DFT results

| Compound | Space group | Case | Theory | Remark | Result |
|---|---|---|---|---|---|
| wurtzite AlN | P63mc | B on Al's site next to Si on Al's site, in its lowest form at each charge | DD-r2SCAN | not checked against measurements | (0/-1) level relative to the valence band maximum 5.83 eV; pressure coefficient of ε(0/-1) − EV 17 meV/GPa; pressure derivative of the (0/-1) level depth below the conduction-band minimum 26 meV/GPa |
| B20 ruthenium monosilicide | - | interstitial molybdenum (Mo_i) | DD-RSH-CAM + a hydrogenic model with r2SCAN's band mass | an unsure finite-size correction; a lower state may be missing; spin-orbit coupling matters here, and is left out; less sure for a partly filled d or f shell; a level near a band edge may be too shallow; this method missed its lab check | (+2/+1) level relative to the valence band maximum 0.42 eV; (+2/+1) level's depth below the conduction band minimum 0.04 eV; (+1/0) level relative to the valence band maximum 0.46 eV; (+1/0) level's depth below the conduction band minimum 0.01 eV |
| 2H-molybdenum(IV) selenide | - | hafnium dopant on a molybdenum site (HfMo) | G0W0 from r2SCAN + r2SCAN+rVV10 relaxation energies | spin-orbit coupling matters here, and is left out; less sure for a partly filled d or f shell; not converged with the cell's size; not checked against measurements | (-1/-2) level relative to the valence band maximum 0.70 eV |
| α-trisilicon tetranitride | P31c | interstitial platinum (Pt_i) | r2SCAN with HSE06 band edges | a lower state may be missing; spin-orbit coupling matters here, and is left out; less sure for a partly filled d or f shell; a charge may not be stable; the host's gap may be too narrow | (0/-1) level relative to the valence band maximum 4.39 eV; (0/-1) level's depth below the conduction band minimum 1.74 eV; (-1/-2) level relative to the valence band maximum 4.55 eV; (-1/-2) level's depth below the conduction band minimum 1.58 eV |
| MgO (magnesium monoxide) | Fm-3m | interstitial cobalt (Co_i) | r2SCAN with HSE06 band edges | a lower state may be missing; less sure for a partly filled d or f shell; an unsure finite-size correction; the host's gap may be too narrow | (+3/+2) level relative to the valence band maximum 0.81 eV; (+3/+2) level's depth below the conduction band minimum 5.73 eV |
| monoclinic ZrO2 | P21/c | Te on O's site, on the O site with 3 Zr neighbours at a mean 2.09 Å, net spin 1 μB at charge +1 and 0 μB at charge 0 | HISS | it has rearranged away from the named sites; one charge is never the lowest (negative U); this method missed its lab check | (+1/0) level relative to the valence band maximum 3.16 eV; (+1/0) level's depth below the conduction band minimum 2.98 eV |
| interstitial oxygen in amorphous gallium zinc oxide (Ga:Zn = 1:5) | - | site where the 0 charge state forms a peroxide anion, each O coordinated to two Zn, at 2.03 and 2.04 Å for one O and 1.90 and 2.16 Å for the other | r²SCAN | a learned potential made the glass; not checked against measurements, and a related check on crystals missed; one site in one model | (0/-2) level relative to the valence band maximum 0.18 eV |
| substitutional defect C_S in an unsupported 1T-SnS2 sheet one monolayer thick | - | - | HSE06 | such values missed their lab check | (0/-1) level relative to the valence band maximum 1.87 eV; (0/-1) level's depth below the conduction band minimum 0.65 eV; (0/-1) charge transition level relative to the vacuum level -5.57 eV |
| V_Mo point defect in a suspended 2H-MoS2 monolayer | - | - | rev-vdW-DF2 | such values missed their lab check | (-1/-2) level relative to the valence band maximum 1.88 eV; (-1/-2) level's depth below the conduction band minimum -0.15 eV; (-1/-2) charge transition level relative to the vacuum level -4.28 eV |
| γ-indium(II) selenide | R3m | interstitial zinc (Zn_i) | HSE06 | a lower state may be missing; a charge may not be stable; this method missed its lab check | (+2/+1) level relative to the valence band maximum 0.93 eV; (+2/+1) level's depth below the conduction band minimum 0.23 eV; (+1/0) level relative to the valence band maximum 1.05 eV; (+1/0) level's depth below the conduction band minimum 0.10 eV |
| InGaZnO4 (indium gallium zinc oxide) | P2/m | complex of a nitrogen dopant on an oxygen site and a vacant oxygen site (NO–VO), ordered cation sublattice, sites O(2 Ga + 2 Zn, d̄ = 2.03 Å) and O(3 In + 1 Zn, d̄ = 2.12 Å), M = 1 μB at q = +2 and 0 μB at q = +1, metastable state for q = +1 | HSE06 | the pair isn't bound at some charges | (+2/+1) level relative to the valence band maximum 1.49 eV; (+2/+1) level's depth below the conduction band minimum 1.53 eV |
| iridium interstitial in amorphous Al2O3 | - | average of the lowest-energy sites of the cells | r2SCAN+rVV10 on r2SCAN geometries | not checked against measurements; a learned potential made the glass | (+3/+2) level relative to the valence band maximum 0.95 eV; (+2/+1) level relative to the valence band maximum 1.49 eV; (+1/0) level relative to the valence band maximum 2.51 eV; (0/-1) level relative to the valence band maximum 2.53 eV |